First-principles data

reaction Ir(C2H4)2(Cp)* → Ir(C2H4)(Cp)* + C2H4* on Ir(211) precovered with 7.7 CO per nm², surface cell area 1.82 nm² by rev-vdW-DF2 → length of the breaking Ir-C bond in the transition state 2.23 Å, ν_imag of the transition state (magnitude, slab frozen) 159 cm⁻¹, net Bader charge on the adsorbate in the activated complex 0.32 e, change in forward activation energy on including zero-point energy 0.02 eV